{"compound": "NiCu2I6O18", "space_group": "P-1", "method": "PBE+U", "lattice parameter a [Å]": 7.561, "lattice constant b [Å]": 8.407, "c [Å]": 8.615}
{"compound": "Bi4AsTe4Cl", "space_group": "C2/m", "system": "(100) plane strained biaxially by -2%", "method": "PBE+D3(BJ)", "lattice parameter a [Å]": 20.14, "lattice constant b [Å]": 4.206, "c [Å]": 7.306, "mass density [g cm⁻³]": 7.867, "mean nearest-neighbor separation [Å]": 3.016, "d_min(As–first shell) [Å]": 3.005}
{"compound": "MnCe2N2Cl2", "space_group": "I4/mmm", "method": "GGA-PBEsol", "lattice parameter a [Å]": 3.732, "c [Å]": 16.11, "mass density [g cm⁻³]": 6.423, "mean nearest-neighbor separation [Å]": 2.369, "d_min(N–first shell) [Å]": 1.866, "longest N–neighbour distance in the first coordination sphere [Å]": 1.866}
{"compound": "Ni2Pt2GeSi3", "space_group": "Pm", "system": "(001) plane strained biaxially by +1.6%", "method": "GGA-PBEsol", "lattice parameter a [Å]": 5.406, "lattice constant b [Å]": 3.561, "c [Å]": 5.796, "mass density [g cm⁻³]": 9.887, "mean nearest-neighbor separation [Å]": 2.355, "d_min(Ni–first shell) [Å]": 2.290}
{"compound": "intermetallic CoAl2", "space_group": "P-3m1", "method": "GGA-PBEsol", "lattice parameter a [Å]": 2.758, "c [Å]": 6.064, "mass density [g cm⁻³]": 4.693, "mean nearest-neighbor separation [Å]": 2.427, "d_min(Co–first shell) [Å]": 2.427, "longest Co–neighbour distance in the first coordination sphere [Å]": 2.427}
{"compound": "intermetallic Ba5Bi3", "space_group": "P63/mcm", "system": "+1% axial strain in the [1-100] direction", "method": "GGA-PBEsol", "lattice parameter a [Å]": 10.24, "c [Å]": 7.750, "mass density [g cm⁻³]": 6.234, "mean nearest-neighbor separation [Å]": 3.543, "d_min(Bi–first shell) [Å]": 3.488, "longest Bi–neighbour distance in the first coordination sphere [Å]": 4.498, "experiment": "unstrained Ba5Bi3 (Mn5Si3 type, P63/mcm): a = 10.13, c = 7.79 Å (X-ray diffraction), density 6.31 g/cm³ (X-ray diffraction)"}
{"compound": "SiGe", "space_group": "P3m1", "system": "-2% axial strain in the [0001] direction", "method": "GGA-PBEsol", "lattice parameter a [Å]": 3.946, "c [Å]": 9.425, "mass density [g cm⁻³]": 3.948, "mean nearest-neighbor separation [Å]": 2.374, "d_min(Si–first shell) [Å]": 2.329, "longest Si–neighbour distance in the first coordination sphere [Å]": 2.402}
{"compound": "Zr3N2O3", "space_group": "Cmcm", "system": "-0.5% uniaxial strain along [001]", "method": "GGA-PBEsol", "lattice parameter a [Å]": 4.038, "lattice constant b [Å]": 10.60, "c [Å]": 10.52, "mass density [g cm⁻³]": 5.158, "mean nearest-neighbor separation [Å]": 2.097, "d_min(Zr–first shell) [Å]": 2.076}
{"compound": "intermetallic CoPtPdZn", "space_group": "Pmm2", "system": "(100) plane strained biaxially by +2%", "method": "GGA-PBE", "lattice parameter a [Å]": 2.748, "lattice constant b [Å]": 3.690, "c [Å]": 5.684, "mass density [g cm⁻³]": 12.27, "mean nearest-neighbor separation [Å]": 2.673, "d_min(Pd–first shell) [Å]": 2.702}
{"compound": "PtSnS2Te2", "space_group": "P2/m", "system": "(001) plane strained biaxially by +0.75%", "method": "GGA-PBEsol", "remark": "doubtful", "lattice parameter a [Å]": 5.656}
{"compound": "Cd2InGaO5 (cadmium indium gallium oxide)", "space_group": "P63/mmc", "method": "GGA-PBE", "lattice parameter a [Å]": 3.482, "c [Å]": 24.25, "mass density [g cm⁻³]": 6.382, "mean nearest-neighbor separation [Å]": 2.106, "d_min(O–first shell) [Å]": 1.959, "longest O–neighbour distance in the first coordination sphere [Å]": 2.262}
{"compound": "intermetallic CuAl4", "space_group": "Ccce", "system": "at p = 10 GPa", "method": "GGA-PBEsol", "lattice parameter a [Å]": 5.331, "lattice constant b [Å]": 10.53, "c [Å]": 5.337, "mass density [g cm⁻³]": 3.802, "mean nearest-neighbor separation [Å]": 2.371, "d_min(Al–first shell) [Å]": 2.371}